HfScSb [P4/nmm, #129]; WC; mean atomic volume: 22.4 Å³/atom
PdCoSrO6 [P312, #149]; r2SCAN meta-GGA; net spin moment: 0.33 μB/atom
ordered Hf0.5Zr0.5SnSe4 [P3m1, #156]; r2SCAN+rVV10; formation energy from the elements: -1.00 eV atom⁻¹
CaIn2Sb [P4/mmm], on the lattice of CaIn2Bi; AM05; density of states within about 0.2 eV of the Fermi energy: 0.436 states/eV per atom
Cu2VGe [I4/mmm, #139], [110] axis strained by +2%, remaining dimensions unchanged; r2SCAN meta-GGA; mean nearest-neighbour distance: 2.535 Å; minimum first-shell coordination distance d_min of Ge: 2.535 Å; largest Ge–ligand distance in the first coordination shell: 2.707 Å
SbAs5S3Se6 [Cm, #8]; rev-vdW-DF2 (remark: doubtful: the gap is so narrow that the bands may be inverted); directionally averaged hole effective mass (harmonic mean): 0.219 m0
YCu2BiO2Se2 [Cmm2], Cmm2 order; DFT (PBEsol); directionally averaged hole effective mass (harmonic mean): 0.915 m0; energy difference ΔE with respect to the P4mm ordered configuration: 5.181 meV/atom
MoWNbS6 [Cm, #8], keeping the NbWMoSe6 lattice; optB88-vdW; density of states within about 0.2 eV of the Fermi energy: 0.260 states/eV per atom
PtTi2S4Se2 [Cm, #8]; HSE06+D3(BJ); calculated electronic band gap: 0.98 eV
AlNi3U2 [P6_3/mmc, #194], under uniaxial strain of +2.4% in the [11-20] direction; SevenNet-0 (machine-learned potential); E_strained − E_unstrained: -12.62 meV/atom; longitudinal stress in uniaxial tension (+) or compression (−): -2.957 GPa
NiRu2FeLa2 [C2/m, #12]; r2SCAN meta-GGA; formation energy from the elements: -0.17 eV atom⁻¹
boron monophosphide [P6_3/mmc, #194]; HSE06 hybrid DFT; conduction-band effective mass: 0.42 m0; vs experiment: BP (zincblende, F-43m): electron mass 0.67 m_e (300 K)
FeMnNi2 [Pmm2, #25]; HSE06 hybrid DFT (remark: doubtful: it includes the strain energy of another functional's geometry); energy difference ΔE with respect to the Pmmm ordered configuration: 46.97 meV/atom
Na2LaInSe4 [P2/m]; DFT (PBEsol) (remark: without LO-TO splitting); highest Γ-point phonon frequency: 192 1/cm
GeO [Cmce]; r2SCAN+rVV10; volumetric mass density: 5.037 g cm⁻³; mean nearest-neighbour distance: 1.933 Å; lattice constant a: 4.445 Å; unit-cell parameter b: 4.736 Å; c-axis length: 11.10 Å; average Ge-site bond length (4 nearest neighbors): 2.143 Å
CuMo2Al3 [P4/mmm, #123]; HISS; compression modulus: 147 GPa